Simulation summary

Cs3CuHg2F9 (C2/m) by r²SCAN+U => magnetic moment 0.00 μB/atom
Ca₂MnIr₃Ga₄ (#115) by r2SCAN meta-GGA => magnetic moment 0.00 μB/atom
Gd3OSF5 (Pm) by r2SCAN meta-GGA => magnetic moment 0.00 μB/atom
La₅Cu₂Sb (#140) by r2SCAN meta-GGA => magnetic moment 0.05 μB/atom
C₆H₂Cl₄InN₂S₄ (#63) by r²SCAN+rVV10 => magnetic moment 0.00 μB/atom
MgV₂I₆ (#12) by r²SCAN+U+rVV10 => magnetic moment 0.00 μB/atom
Mg₁₄MnZn (#187) by r2SCAN meta-GGA => magnetic moment 0.25 μB/atom
AuCrSe₂ (#166) by r2SCAN meta-GGA => magnetic moment 0.00 μB/atom